At the r2SCAN meta-GGA level, Ba2SrCaS4 in Cmmm shows a static permittivity of 17.1.

At the DFT (PBEsol) level, the scandium zinc tin oxide Sc₂ZnSnO₆ in R3 shows a static permittivity of 18.0.

According to r2SCAN meta-GGA, SrBaO4 in C2 (on the lattice of SrCaO4) has a static permittivity of 10.9.

At the r2SCAN meta-GGA level, the cadmium hafnium fluoride CdHfF₆ in Fm-3m shows a static permittivity of 5.6.

According to DFT (PBEsol), CsRbInGaO₄ in I-4 (at 9 GPa) has a static permittivity of 9.2.

According to r2SCAN meta-GGA, ordered AlP₀.₄As₀.₆ in I-4m2 (-2% biaxial strain in the (110) plane) has a static permittivity of 9.8.

At the r2SCAN meta-GGA level, YSAt in P2₁/m shows a static permittivity of 8.0.

At the DFT (PBEsol) level, KInS2 in I-4m2 shows a static permittivity of 10.7.

According to DFT (PBEsol), CsGeSb in P3m1 (remark: doubtful) has a static permittivity of 25.5.

At the r2SCAN meta-GGA level, Ca2NI in P63/mmc (+2% biaxial strain in the (10-10) plane) shows a static permittivity of 14.7.

At the r2SCAN+D4 level, Na₃TeO₃F₃ in R3 shows a static permittivity of 5.6.

At the DFT (PBEsol) level, Sc3GaO6 in R-3 shows a static permittivity of 14.6.